Computed values

We ran HSE06 on Ag7MnF12 (P-1) and found that its sizes of the largest moments within atomic spheres (Mn) is 2.58 μB, its sizes of the largest moments within atomic spheres (Ag) is 0.25 μB and its sizes of the largest moments within atomic spheres (F) is 0.10 μB.

We ran HSE06 on NaNiIrO4 (Imma, no. 74) and found that its sizes of the largest moments within atomic spheres (Ni) is 1.62 μB, its sizes of the largest moments within atomic spheres (Ir) is 0.85 μB and its sizes of the largest moments within atomic spheres (O) is 0.17 μB.

When Ca3MnBr8 (R-3m, no. 166) is calculated with HSE06, the sizes of the largest moments within atomic spheres (Mn) is 4.59 μB.

When Mn2Am3Sb3O14 (R-3m, no. 166) is calculated with HSE06, the sizes of the largest moments within atomic spheres (Am) is 5.45 μB and the sizes of the largest moments within atomic spheres (Mn) is 4.27 μB.

We ran HSE06 on AgZnCoF6 (Cc, no. 9) and found that its sizes of the largest moments within atomic spheres (Co) is 3.20 μB and its sizes of the largest moments within atomic spheres (F) is 0.10 μB.

We ran HSE06 on Rb4NaMn3Br12 (Im-3m, no. 229) and found that its sizes of the largest moments within atomic spheres (Mn) is 4.37 μB.

When Ta2MoSeS5 (Cm, no. 8) is calculated with HSE06, the sizes of the largest moments within atomic spheres (Mo) is 0.59 μB.

We ran HSE06 on C7H13FeNO9 (P-1, no. 2) and found that its sizes of the largest moments within atomic spheres (Fe) is 3.52 μB.

When CaIrF6 (R-3, no. 148) is calculated with HSE06, the sizes of the largest moments within atomic spheres (Ir) is 0.55 μB.

When Fr2AgF6 (I4/mmm, no. 139) is calculated with HSE06, the sizes of the largest moments within atomic spheres (Ag) is 0.38 μB and the sizes of the largest moments within atomic spheres (F) is 0.17 μB.

We ran HSE06 on Fr2LiCrCl6 (P-3m1, no. 164) and found that its sizes of the largest moments within atomic spheres (Cr) is 2.77 μB.

When NiIrF6 (R-3, no. 148) is calculated with HSE06, the sizes of the largest moments within atomic spheres (Ni) is 1.77 μB and the sizes of the largest moments within atomic spheres (Ir) is 0.56 μB.

We ran HSE06 on Rb4Fe3F12 (C2/m, no. 12) and found that its sizes of the largest moments within atomic spheres (Fe) is 4.04 μB and its sizes of the largest moments within atomic spheres (F) is 0.13 μB.

When MgMo2O4 (Cm, no. 8) is calculated with HSE06, the sizes of the largest moments within atomic spheres (Mo) is 1.65 μB.

We ran HSE06 on LiGe2MoO6 (C2/c, no. 15) and found that its sizes of the largest moments within atomic spheres (Mo) is 1.66 μB.

We ran HSE06 on MnTi(PO4)2 (P21/m) and found that its sizes of the largest moments within atomic spheres (Mn) is 4.15 μB.

We ran HSE06 on LiAg2CeCl8 (P2/m, no. 10) and found that its sizes of the largest moments within atomic spheres (Ag) is 0.21 μB and its sizes of the largest moments within atomic spheres (Cl) is 0.16 μB.

We ran HSE06 on LaTi(PO4)2 (C2, no. 5) and found that its sizes of the largest moments within atomic spheres (Ti) is 0.69 μB.

We ran HSE06 on MgMn4O8 (P-1, no. 2) and found that its sizes of the largest moments within atomic spheres (Mn) is 3.30 μB.

We ran HSE06 on Ba2LaCu2TaO8 (P4/mmm, no. 123) and found that its sizes of the largest moments within atomic spheres (Cu) is 0.68 μB.

We ran HSE06 on AgBeCl4 (I-4, no. 82) and found that its sizes of the largest moments within atomic spheres (Ag) is 0.41 μB.

We ran HSE06 on ponomarevite (K4Cu4OCl10) and found that its sizes of the largest moments within atomic spheres (Cu) is 0.69 μB.

We ran HSE06 on K2CrF5 (C2/c, no. 15) and found that its sizes of the largest moments within atomic spheres (Cr) is 2.41 μB.

When YAg3Ni4O12 (Im-3) is calculated with HSE06, the sizes of the largest moments within atomic spheres (Ni) is 1.17 μB.